Simulation summary

Q: What does HSE06 hybrid DFT give for Hg2MgBe2Se3Te2 (Cm)?
A: The onset of strong absorption (10 per μm) is 2.651 eV, the reflectance at 589 nm is 26.01 %, the refractive index at 589 nm is 3.063, the extinction coefficient at 589 nm is 0.227, the refractive index at 193 nm is 2.375 and the extinction coefficient at 193 nm is 2.158.